Calculated properties

According to DFT-PBEsol, TiBaO2S (space group P4/mmm, no. 123) has a V/N of 16 Å^3/atom.